Simulation summary

LDA gives Y4SeS3 (space group Cmmm) a density of states within about 0.4 eV of the Fermi level of 0.418 states/eV per atom. r²SCAN+SOC gives C₅MoSi₂Ti₂ (space group R3m) a density of states within about 0.4 eV of the Fermi level of 0.322 states/eV per atom. HSE06 gives Na(Hf) in Bi₄HfZr₃ (space group Pmmn) (1 in 4) a density of states within about 0.4 eV of the Fermi level of 0.459 states/eV per atom. LDA gives Co(Rh) in B2 rhodium aluminide (1 in 16) a density of states within about 0.4 eV of the Fermi level of 0.353 states/eV per atom. r²SCAN+rVV10 predicts that V substituting for Nb in NbPd2 (space group Immm) (1 in 9) has a density of states within about 0.4 eV of the Fermi level of 0.629 states/eV per atom. r2SCAN gives MgRu2Ge2 (space group P4/mbm) a density of states within about 0.4 eV of the Fermi level of 0.355 states/eV per atom. BEEF-vdW predicts that Ag substituting for Au in Ba5Au2Ga (space group Fmmm) (1 in 8) has a density of states within about 0.4 eV of the Fermi level of 1.047 states/eV per atom. r²SCAN+D3(BJ)-ATM+SOC gives Ba4Ag3Ga (space group Pmm2) a density of states within about 0.4 eV of the Fermi level of 0.781 states/eV per atom. r²SCAN+D3(BJ) gives Br₂OOs (space group Immm) a density of states within about 0.4 eV of the Fermi level of 0.264 states/eV per atom. PBEsol predicts that La₂NiPd₄Sb₃ (space group P-4m2) has a density of states within about 0.4 eV of the Fermi level of 0.763 states/eV per atom. PBEsol gives Nb(Ta) (site 1 of 4) in C₄SiTa₄Ti₃ (space group P3m1) (1 in 16) a density of states within about 0.4 eV of the Fermi level of 0.481 states/eV per atom. r2SCAN predicts that neutral V(Zr) in NScZnZr₂ (space group P4/mmm) (30-atom cell) has a density of states within about 0.4 eV of the Fermi level of 0.521 states/eV per atom. mBEEF predicts that Au(Ni) (site 4 of 4) in Co₃Mn₃Ni₄ (space group P4mm) (25% Au) has a density of states within about 0.4 eV of the Fermi level of 0.622 states/eV per atom, a spin polarisation near the Fermi level of -55.06 %, a net spin moment of the cell of 19.02 μB and a largest spin moment on one atom of 3.721 μB. r²SCAN+SOC predicts that CaPd₂Sn (space group Pmmn) has a density of states within about 0.4 eV of the Fermi level of 0.401 states/eV per atom. SCAN+rVV10 gives Ba₆HgIn₃Zn₂ (space group Immm) a density of states within about 0.4 eV of the Fermi level of 0.694 states/eV per atom. PBEsol gives GeSi₄Sn₃ (space group P3m1) a density of states within about 0.4 eV of the Fermi level of 0.061 states/eV per atom.